Simulation summary

B5P2AsSb2 (Imm2, orthorhombic) / r2SCAN meta-GGA / volume per atom 14.5 A^3/atom
Sn3Ge3Si2C4 (P1, triclinic) / MACE-MPA-0 (machine-learned potential) (remark: doubtful: it relaxed to a cell whose proportions differ from the given one's by over 8%) / volume per atom 17.2 A^3/atom
Sn4OF6 (P212121) / HSE06 hybrid DFT / volume per atom 21.1 A^3/atom
Co2NiAl (R3m) / MEAM (force field) / volume per atom 12.0 A^3/atom